compound, symmetry, system, method, remark, result
hexagonal MgPb3(11-20) surface, P-6m2, film 5.3 angstroms in thickness, PBEsol, doubtful: it includes the strain energy of another functional's geometry, E_surf 0.46 J/m^2
GeNi, -, "(010)-oriented film, about 10 Å thick, with palladium in place of the outermost nickel", LDA, -, DOS within ~0.2 eV of EF 0.335 states/eV per atom
TiSnS4, P2/m, "sheet, 1 layer", PBE+D3(BJ), -, IP 6.34 eV
C40 Si2V(0001) surface, -, film 8.5 angstroms in thickness, PBEsol, -, magnetic moment per atom 0.21 μB per atom
rhombohedral ordered Sc0.5Al0.5N(11-20) surface, R-3m, film 6.0 angstroms in thickness, MACE-MPA-0 (machine-learned potential), -, E_surf 2.09 J/m^2
trigonal In4Li5, P-3m1, "Cd substituting for In (next to 3 In and 11 Li), 1 in every 16 substituted", vdW-DF, -, DOS within ~0.4 eV of EF 0.186 states/eV per atom
rhombohedral ordered Mg0.25Cd0.75S0.5Te0.5, R3m, -, PET-OMAD-S (machine-learned potential), -, bulk modulus B 47 GPa
monoclinic ordered InTe0.25Se0.25S0.5, Cm, -, rev-vdW-DF2, -, hole effective mass (harmonic mean over directions) 0.156 m_0
triclinic HfO8Si2Sn, P1, -, vdW-DF, doubtful, hole effective mass (harmonic mean over directions) 6.438 m_0
L12 Ir3Zr(111) surface, -, film 4.6 angstroms in thickness, PBEsol, -, DOS within ~0.2 eV of EF 0.744 states/eV per atom
trigonal MoSeTe, P-3m1, "2D sheet, N = 4 layers", PBE+D3(BJ), -, average nearest-neighbour interatomic distance 2.598 angstrom; z_max − z_min of the atomic positions 23.28 angstrom; mean interlayer d-spacing 6.566 angstrom
Ga6SSe3Te2, -, 2D sheet, PBEsol, -, formation energy from the elements -0.48 eV per atom
CoFe, -, "(110)-oriented film, about 8 Å thick, with aluminum in place of the outermost cobalt", LDA, -, vacuum work function 4.55 eV
rhombohedral S2TlY(11-20) surface, R-3m, film 7.9 angstroms in thickness, LDA, -, EA 3.28 eV
rock-salt SnP, Fm-3m, "(001) surface, 11.2 Å film", PBE, -, vacuum work function 4.49 eV
Mg5ZnO6, P2/m, "F substituting for O (site 1 of 4), 1 in 12", PBE, -, a 5.298 angstrom; unit-cell parameter b 3.057 angstrom; c lattice constant 7.474 angstrom; average distance from the dopant site to its 6 nearest neighbors 2.257 angstrom; relative change in mean atomic volume 4.174 %